{"compound": "amorphous SiO2 after drying, with 1.4 free OH/nm² and exposed, strained Si centers", "system": "surface Si atom (bonded to 3 O, and to F of the adsorbate; 1.5 Å below the adsorbate-free surface's top heavy atom) beside reacted WF6 (split into F5W (on O) and F (on Si)), coverage 0.69 per nm²", "method": "r2SCAN on r2SCAN+rVV10 geometries", "remark": "one small patch, and a learned potential made the glass; the surface is metastable, as it has a lower form; other products may be lower", "Bader effective charge of silicon in the ground state [e]": 3.25, "Si Bader charge (core-hole state, incl. hole charge) [e]": 3.54}